Calculated properties

The reaction EtSH → SEt* + H* (by S-H scission; EtSH = ethanethiol) on bare Mo(110) (1.12 nm² cell) was studied in r2SCAN+rVV10, where its S–H separation at the saddle point for the bond that breaks equals 1.41 Å and its lower bound on the imaginary frequency of the transition state equals 71 1/cm.